First-principles data

Te17Se12 (P1)
functional: r2SCAN+rVV10
avg. Bader charge (Te): 0.23 e
avg. Bader charge (Se): -0.32 e

C13H10ClNO2 (P-1)
functional: r2SCAN+rVV10
avg. Bader charge (C): 0.19 e
avg. Bader charge (H): 0.17 e
avg. Bader charge (O): -1.25 e
avg. Bader charge (N): -1.34 e
avg. Bader charge (Cl): -0.26 e